DFT results

Calculations on the reaction Si-N + HCl → Si-Cl + H-N of one molecule with one Si-N bond in hydrogenated amorphous silicon carbonitride (SiCN:H) with 21% H (modelled as Si46N32C26H28) (at one 1.73 Å bond picked as typical, with the attacked Si bonded to 2 N and 2 C, and the leaving N to 3 Si at angles of 121° and 122° to the bond, with the molecule beside it, before it reacts) with r2SCAN+rVV10 (remark: the glass is a bond-switching model) yield a Bader charge on the attacked Si atom of 2.96 e, a Bader charge on the leaving N atom of -2.30 e, a Bader charge of the molecule-derived Cl of -0.29 e and a Bader charge on the transferred H atom of 0.27 e. With rev-vdW-DF2, we obtain for the band of the Si-O stretch of OH bonded to Si (mixed with the motion of the slab's own bonds; 4 modes per cell) at the reacting site after the step In-O-H* + HfCl4 → In-O-HfCl3* + HCl (earlier: InMe3 binds at O-H and loses Me as CH4, then H2O replaces the grafted group's Me with OH, releasing CH4 (twice)) on hydroxylated α-cristobalite SiO2(101) (single silanols, 4.9 OH/nm²) (1.6 nm² cell) (remark: the product may have lower forms) an average interatomic distance in the bonds that stretch of 1.633 Å. With r2SCAN+rVV10, we obtain for the reaction HfH* + F* + H2(g) → HfH2* + HF(g) at the added Hf atom (originally bonded to 6 F) on (100) surface of HfF4 with one extra HfF4 unit (1.52 nm² cell) (remark: not checked against measurements) a ligand-uptake reaction energy of 2.17 eV. With r2SCAN+rVV10, we obtain for the band of the bend of CH bonded to two C and two W (mixed with the bend of CH bonded to two C and W; C-C stretch of CH bonded to two C and W; the 2nd highest in wavenumber of 5 such; one mode per cell) at the reacting site after the step RuCp2 → Ru(C5H5)* + C5H5* on uncovered (110) face of tungsten (1.1 nm² cell) (remark: not checked against measurements; the product may have lower forms) an absolute IR intensity A per cell (E-field perpendicular to the surface) of 0.2 km/mol.